DFT results

hexagonal Sc3Pt2Ga3 intermetallic (No. 189); HSE06 hybrid DFT; density of states within about 0.2 eV of the Fermi level: 0.440 states/eV per atom
NbPt4Pd2 (C2/m); HSE06 hybrid DFT; density of states within about 0.2 eV of the Fermi level: 0.564 states/eV per atom
rhombohedral BiCuSeTe (No. 166), 2D slab, 1 layer; DFT-LDA (remark: doubtful: it includes the strain energy of another functional's geometry); formation energy: -0.05 eV/atom
In3AlN4 (Pmm2), neutral Li interstitial, 32-atom cell; r2SCAN meta-GGA; largest shift of a host atom: 0.129 Å
tetragonal Ge (No. 136), neutral Ge vacancy (site 1 of 2), 48-atom cell; DFT (PBEsol) (remark: doubtful); net spin moment of the cell: 0.176 μB; largest spin moment on one atom: 0.010 μB
tetragonal Sc8Ta intermetallic (No. 139); r2SCAN meta-GGA; volume: 23.8 Å³/atom
SrPt2Zn4 (P42/mnm), (100) surface, 11.5 Å film; optB88-vdW; work function: 3.69 eV
hexagonal CoCuIn2 intermetallic (No. 191); r2SCAN meta-GGA; density of states within about 0.4 eV of the Fermi level: 0.360 states/eV per atom; spin polarisation near the Fermi level: -25.31 %; largest spin moment on one atom: 1.646 μB
orthorhombic Pd3Ni5 intermetallic (No. 65); DFT (PBEsol); computed band gap: 0.00 eV
orthorhombic InGa2AlP4 (indium gallium aluminum phosphide) (No. 25), neutral Al vacancy, 32-atom cell; r2SCAN meta-GGA (remark: doubtful: the moment doesn't fit the electron count, so bands are partly filled on this k-mesh); net spin moment of the cell: 1.669 μB; largest spin moment on one atom: 0.376 μB
InBi3Te4 (I4/mmm), (100) surface, 12.8 Å film; r2SCAN meta-GGA; work function: 4.13 eV
(100) orthorhombic AlB2PAs2 surface (No. 44), 7.0 Å film; r2SCAN meta-GGA; ionization potential: 5.62 eV
tetragonal TiZrSi2Se2 (No. 99), neutral Si on the Se site (4-fold site), 24-atom cell, from the pure elements; HSE06 hybrid DFT (remark: doubtful: it includes the strain energy of another functional's geometry); formation energy: 2.30 eV
orthorhombic Hf5Ga intermetallic (No. 65); r2SCAN+SOC; density of states within about 0.2 eV of the Fermi level: 0.981 states/eV per atom
monoclinic Ta6WC7 (tantalum tungsten carbide) (No. 12); HSE06 hybrid DFT; density of states within about 0.4 eV of the Fermi level: 0.291 states/eV per atom
(100) monoclinic Ga3PAs2 surface (No. 5), 17.8 Å film; MS0 (remark: doubtful: it includes the strain energy of another functional's geometry); surface energy: 0.79 J/m2
tetragonal Cs4TlCl5 (cesium thallium chloride) (No. 79), (110) surface plane, 22.7 Å film; r2SCAN+SOC (remark: doubtful: it includes the strain energy of another functional's geometry); surface energy: 0.17 J/m2
Sc4Ir7Ge6 (Im-3m), Ag substituting for Ir (6-fold site), 7.14% Ag; r2SCAN meta-GGA; lattice constant a: 8.189 Å; mean distance from the doped site to its 6 nearest neighbours: 2.650 Å; change in volume per atom: 1.580 %
rhombohedral YRhAl4Ge2 (yttrium rhodium aluminum germanide) (No. 166); r2SCAN meta-GGA; density of states within about 0.4 eV of the Fermi level: 0.243 states/eV per atom
BeGeN2 (I-42d), (110) surface, 7.4 Å film; HSE12; ionization potential: 6.88 eV
1T-TaS2, Zn on the Ta site, 11.1% Zn; HSE12s; density of states within about 0.4 eV of the Fermi level: 0.327 states/eV per atom
Y2CuZnAs2O2 (P-4m2), neutral As vacancy, 32-atom cell, from the pure elements; r2SCAN-L (remark: doubtful: it includes the strain energy of another functional's geometry); formation energy: 1.40 eV
rhombohedral Ti4C (titanium carbide) (No. 166), (10-11) surface plane, 10.3 Å film; r2SCAN meta-GGA; density of states within about 0.2 eV of the Fermi level: 0.969 states/eV per atom
orthorhombic RuAl2 intermetallic (No. 70), Pb on the Al site, 1 in 32; SevenNet-l3i5+D3(BJ) (machine-learned potential); substitution energy: 2.95 eV